Calculated properties

Si(100)(2×1) saturated with one OH/H pair per dimer (all OH on one side of the row), reaction Si-H* + MoO2Cl2 → Si-(MoO2Cl2·H)*, 10 Pa gas pressure, 1.18 nm² cell; transition-state theory on optB88-vdW//r2SCAN+rVV10 (remark: r2SCAN+rVV10 missed its lab check on sticking probabilities; with estimated vibrations); decadic logarithm of the rate coefficient in s⁻¹ for reaction out of the adsorbed state at 250 °C: 4.2
gas-phase abstraction pathway from SiHCl3 + SiCl3 to SiHCl2 + SiCl4; transition-state theory with Eckart tunneling on CCSD(T)//ωB97X-D3(BJ) (remark: this method's rates of abstraction were about tenfold off measurements); log10 k at 100 °C (high-pressure limit, k in cm³ molecule⁻¹ s⁻¹): -25.2; log10 k at 200 °C (high-pressure limit, k in cm³ molecule⁻¹ s⁻¹): -22.9; log10 k at 300 °C (high-pressure limit, k in cm³ molecule⁻¹ s⁻¹): -21.3; log10 k at 400 °C (high-pressure limit, k in cm³ molecule⁻¹ s⁻¹): -20.2
gas-phase oxidative addition MoCp(CO)(NO) + H2 → MoH2Cp(CO)(NO); ωB97X-D3(BJ) (remark: a species has a lower, rearranged form; a species is a high-lying quintet, not what would really form); d(H–H) of the cleaved bond in the product: 1.73 Å; H–H Mayer bond order in the product (cleaved bond): 0.04; Mo-H distance (shorter new bond in the product): 1.68 Å; Mo-H Mayer bond order (shorter new bond in the product): 0.82; Mo-H distance (longer new bond in the product): 1.69 Å; Mo-H Mayer bond order (longer new bond in the product): 0.91
Hf(NH2)Cl3 + H → Hf(NH2)Cl2 + HCl reaction with all species adsorbed on Hf/N-terminated HfN(100); RPBE//rev-vdW-DF2 (remark: the program warned about an electronic state; freeing the products takes more than this barrier; a much lower path may exist; probably too high; only an estimate, as no saddle converged; a reactant or product has no intact minimum); reaction barrier referenced to the separately adsorbed reactants: 3.09 eV
the reaction SiHCl3* → SiHCl2* + Cl* on Si-terminated Mo3Si(110); harmonic transition-state theory on rev-vdW-DF2 (remark: this method missed its lab check on barriers; DFT didn't follow the whole path); log10(kf/s⁻¹) at 200 °C: 11.9; log10(kf/s⁻¹) at 300 °C: 12.0; log10(kf/s⁻¹) at 400 °C: 12.0; log10 of the reverse reaction rate per site in s⁻¹ at unit coverages and 300 °C: 3.7; log10 of the reactive sticking probability at 300 °C: -0.3
indium gallium zinc oxide (ZnInGaO4) [R3m, rhombohedral], Fe_In, ordered supercell, q = 0, 5 unpaired spins, defect density 1e20 cm⁻³; PBEsol (partly with r2SCAN force constants) + T-matrix and Boltzmann transport (remark: the same calculation in r2SCAN missed its lab check; leaves out scattering by the defect's spin or reorientation; the real, disordered material conducts heat much less well); ⟨τph-def⁻¹⟩ at 0.5 THz: 0.0089 ns⁻¹; ⟨τph-def⁻¹⟩ at 1 THz: 0.14 ns⁻¹; ⟨τph-def⁻¹⟩ at 1.5 THz: 0.68 ns⁻¹; ⟨τph-def⁻¹⟩ at 2 THz: 1.7 ns⁻¹; ⟨τph-def⁻¹⟩ at 3 THz: 18 ns⁻¹; ⟨τph-def⁻¹⟩ at 4 THz: 16 ns⁻¹
gaseous WMe4⁺, doublet, cation of: tetramethyltungsten; ωB97X-D3(BJ); net Hirshfeld charge on the W atom: 0.78 e; Hirshfeld fragment charge per coordinated methyl group: 0.05 e; unpaired spin population on tungsten from Hirshfeld analysis: 0.82; spin population (Hirshfeld) of each Me ligand: 0.04
4H-silicon carbide, Ti_i, 4H polytype, charge +3, spin 1/2, about Cs symmetry, nucleus: C with 4 Si at 1.91 to 2.13 Å and 1 Ti at 1.96 Å, 1.96 Å from the atom with the most spin; r2SCAN on HSE06 geometries (remark: a mean over unlike nuclei or directions); site spin magnetisation (Voronoi-cell integration): 0.027 electrons
the gas-phase dissociative electron attachment e⁻ + RuCp → Ru + Cp⁻; ωB97M-V//ωB97X-D3(BJ) (remark: not checked against measurements; an atom's spin-orbit lowering may be too small); thermochemical threshold at 0 K: 1.54 eV
the 180° domain wall on (110) in polar orthorhombic (Pca21) ZrO2, a twin that exchanges a and b, by the operation (b,-a,-c); LDA on r2SCAN+rVV10 geometries (remark: not checked against measurements; the cell's two walls differ); areal energy density of the domain wall: 514.6 mJ/m²; Eb for whole-wall migration by one step, oxygen staying within its cation tetrahedron: 19.0 mJ/m²
ordered Ga0.125Al0.875N [Cm, monoclinic], Zn_Ga, atomically ordered alloy; HSE (remark: a lower state may be missing; the host's gap may be too narrow; not checked against measurements); (0/1+) CTL above the VBM: 0.16 eV; (0/1+) CTL below the CBM: 5.07 eV; (1-/0) CTL above the VBM: 0.86 eV; (1-/0) CTL below the CBM: 4.37 eV
an isolated pair of neutral Si and Co atoms, lowest electronic state found, the interaction energy over the bare nuclei's repulsion; scalar-relativistic r2SCAN (remark: not checked against measurements); φ(r = 0.2 Å): 0.266; φ(r = 0.25 Å): 0.212; φ(r = 0.3 Å): 0.166; φ(r = 0.35 Å): 0.131; φ(r = 0.4 Å): 0.105; φ(r = 0.45 Å): 0.0845
a free-standing (100) film of 5 cation layers cut from monoclinic (P21/c) Hf0.5Zr0.5O2, Hf and Zr in alternate planes, bare; r2SCAN+rVV10 (remark: not checked against measurements); layer-resolved ECoN, cation layer 1 from the higher-E_vac surface: 5.2; layer-resolved ECoN, cation layer 2 from the higher-E_vac surface: 6.7; layer-resolved ECoN, cation layer 3 from the higher-E_vac surface: 6.8; layer-resolved ECoN, cation layer 4 from the higher-E_vac surface: 6.8; layer-resolved ECoN, cation layer 5 from the higher-E_vac surface: 4.7
gas-phase ligand-exchange reaction MoF5 + AlCl3 → MoClF4 + AlCl2F; r2SCAN-D4//ωB97X-D3(BJ) (remark: not checked against measurements); enthalpy of reaction at 298 K: -27.0 kJ/mol
tetragonal (P42/nmc) ZrO2 with La on 6.25% of the cation sites and compensating vacancies on 1.56% of the O sites, clamped to the polar phase's (111) plane at 0% biaxial strain, in its own lowest orientation, one quasi-random Zr30La2O63 cell; DFT-LDA (remark: not checked against measurements); pseudocubic lattice parameter, shortest axis: 5.074 Å; median of the three pseudocubic lattice parameters: 5.077 Å; max(apc, bpc, cpc): 5.157 Å
reaction WOF4* + B* → WOF3* + BF* on the W(110) surface; harmonic transition-state theory on optB88-vdW//rev-vdW-DF2 (remark: the same calculation in rev-vdW-DF2 missed its lab check on barriers); common logarithm of the rate constant of the forward reaction in s⁻¹ per site, at 200 °C and unit coverages: 5.5; common logarithm of the rate constant of the forward reaction in s⁻¹ per site, at 300 °C and unit coverages: 6.8; common logarithm of the rate constant of the forward reaction in s⁻¹ per site, at 400 °C and unit coverages: 7.8; log10 of the reverse reaction rate per site in s⁻¹ at unit coverages and 300 °C: -4.0
inward migration of H at the Si-terminated t-WSi2(112) surface, H overlayer of areal density 9.7 nm⁻² (8 atoms per cell), most weakly held atom penetrating from its optimal site no more than 2.15 Å beneath the surface to its optimal site 2.15 to 4.3 Å beneath it, remainder left adsorbed; r2SCAN+rVV10 on rescaled rev-vdW-DF2 geometries (remark: not checked against measurements); overall electronic energy barrier (w/o ZPVE): 0.29 eV
addition reaction MoO2Cl2 + H2 → MoH(O)(OH)Cl2 in the gas phase; r2SCAN-D4//ωB97X-D3(BJ) (remark: not checked against measurements); enthalpy of reaction at 298 K: 69.3 kJ/mol
the gas-phase dissociative electron attachment e⁻ + [CuBr]2 → CuBr⁻ + CuBr; ωB97M-V//ωB97X-D3(BJ) (remark: not checked against measurements); thermochemical threshold at 0 K: 0.95 eV
bare Cu(111) slab, trimethylaluminium adsorbed, 10 Pa gas pressure, 0.88 nm² cell; transition-state theory on r2SCAN+rVV10; log10 θeq of the intact molecule at 250 °C, neglecting reactions: -2.8
polar orthorhombic (Pca21) Hf0.5Zr0.5O2 with Y on 6.25% of the cation sites, Ge on 3.12% of the cation sites and compensating vacancies on 1.56% of the O sites, stress-free, one quasi-random Zr15Hf14Y2GeO63 cell; GGA-PBEsol (remark: not checked against measurements); average high-frequency dielectric constant ε∞: 5.23
clean (100) surface of NiO, etch step *Ni + *OH + HCl(g) → *Ni-Cl + H2O(g) (HCl turning OH into H2O; once the site has reacted with 1 HCl), in-plane supercell area: 1.38 nm2; r2SCAN+rVV10 (remark: no Hubbard U); zero-point energy correction to the activation barrier, relative to the adsorbed state: -0.09 eV; ZPE(TS) − ZPE(separated reactants): -0.04 eV; zero-point energy change upon adsorption prior to reaction: 0.05 eV; change in zero-point energy from the separated reactants to the separated products: 0.06 eV
isolated Sr⁰–In⁰ atom pair, collision treated classically, repulsive wall only, lowest state found, as a function of relative translational energy; scalar-relativistic ωB97M-V (remark: not checked against measurements); momentum-transfer cross section at 100 eV: 5.28 Å²; momentum-transfer cross section at 300 eV: 3.24 Å²; momentum-transfer cross section at 1000 eV: 1.81 Å²; momentum-transfer cross section at 3000 eV: 0.953 Å²
H-free amorphous silicon oxycarbide with 9 at.% C (Si42C10O64 model), reaction Si-O + H2 → Si-H + H-O of one molecule with one Si-O bond, representative scissile bond of 1.63 Å, attacked Si center 4-fold coordinated by O, departing O 2-fold by Si with a bond angle of 134°; r2SCAN+rVV10 (remark: this method missed its lab check on reaction energies; the glass is a bond-switching model); Gibbs free energy of reaction at 25 °C with each gas at 1 bar: 2.22 eV; Gibbs free energy of reaction at 400 °C with each gas at 1 bar: 2.70 eV; Gibbs free energy of reaction at 900 °C with each gas at 1 bar: 3.36 eV
amorphous SiO2 with 4.1 OH/nm², reaction [C4H7O2]* + HfCp(NMe2)3 → NMe2* + [C4H7O2]Hf(C5H5)(NMe2)2 (HfCp(NMe2)3 = (cyclopentadienyl)tris(dimethylamido)hafnium) at a full inhibitor layer of butanoic acid (bound by nPrCOOH + OH* → C4H7O2* + H2O; 3.4 per nm²), 10 Pa gas pressure, 1.45 nm² cell; transition-state theory on rev-vdW-DF2//r2SCAN+rVV10 (remark: not checked against measurements; from a constrained structure, not a true saddle; one patch of a glass that a learned potential made; the slab has a lower form; with estimated vibrations); log10 of the net rate per site in s⁻¹ at 150 °C, for this reaction in the absence of competing ones: -25.1; log10 of the net rate per site in s⁻¹ at 250 °C, for this reaction in the absence of competing ones: -21.2; log10 of the net rate per site in s⁻¹ at 350 °C, for this reaction in the absence of competing ones: -18.6
gaseous Rh(C2H4)(CO)⁻, singlet, anion of: carbonyl(ethylene)rhodium; ωB97X-D3(BJ); zero-point energy: 1.636 eV
dissociation of adsorbed Al(N(CH3)2)3I into adsorbed Al(N(CH3)2)3 and I on Al-terminated Al3Ti(110); harmonic transition-state theory on r2SCAN+rVV10//rev-vdW-DF2 (remark: the same calculation in rev-vdW-DF2 missed its lab check on barriers); log10(kf/s⁻¹) at 200 °C: 6.7; log10(kf/s⁻¹) at 300 °C: 8.0; log10(kf/s⁻¹) at 400 °C: 8.8; log10 of the reverse reaction rate per site in s⁻¹ at unit coverages and 300 °C: 1.9
perovskite-type SrTiO3 with 1 Ti atom and 2 O atoms removed from a cell of 8 formula units, space group P1, fully optimized lattice, most stable atomic arrangement found; HSE06 on r2SCAN+rVV10 geometries (remark: not checked against measurements); calculated band gap: 3.28 eV
2H-MoSe2 [P63/mmc], interstitial Ta, in the growth that favours it most, with chemical potentials relative to the elements of -0.58 eV for Ta; r2SCAN+rVV10 with HSE06 band edges (remark: a lower state may be missing; an unsure finite-size correction; not checked against measurements); formation energy at the VBM for charge state +5: 3.73 eV; formation energy at the VBM for charge state +4: 3.28 eV
SiHF(ads) → SiH(ads) + F(ads) on Si-terminated NiSi2(111); RPBE//rev-vdW-DF2 (remark: not checked against measurements); reaction energy relative to isolated adsorbed species, without coadsorbate interactions: -0.23 eV
bond scission in adsorbed CH2CHC yielding CHCHC* + H* on the Si/Ti-terminated (131) plane of the C54 polymorph of TiSi2 (Miller indices for a < b < c); harmonic transition-state theory on RPBE//rev-vdW-DF2 (remark: the barrier may be too low, as DFT didn't follow the whole path); log10(kf/s⁻¹) at 200 °C: 1.3; log10(kf/s⁻¹) at 300 °C: 3.2; log10(kf/s⁻¹) at 400 °C: 4.6; log10 of the reverse reaction rate per site in s⁻¹ at unit coverages and 300 °C: 6.1
isolated La⁰–Ir⁰ atom pair, spin-polarized (unrestricted), lowest state found; scalar-relativistic r2SCAN; ⟨S²⟩(R = 0.4 Å): 2.02; ⟨S²⟩(R = 0.45 Å): 6.01; ⟨S²⟩(R = 0.5 Å): 2.01; ⟨S²⟩(R = 0.6 Å): 6.01; ⟨S²⟩(R = 0.7 Å): 6.02; ⟨S²⟩(R = 0.8 Å): 6.01